Computed values

[HSE06] near-interfacial V_O defect with one F atom added, a-Al2O3 on a-In3GaZn2O8, 6.7 Å into the a-In3GaZn2O8 from interface 2 (remark: one site in one model; the defect moves or rebonds away from this site; a lower structure may be missing; not checked against measurements): passivation reaction energy (negative if exothermic) exchanging atoms with F2 molecules (Fermi level at mid-gap of amorphous In3GaZn2O8) = -1.43 eV, passivation reaction energy (negative if exothermic) from HF, releasing 1/2 H2 (Fermi level at mid-gap of amorphous In3GaZn2O8) = 1.47 eV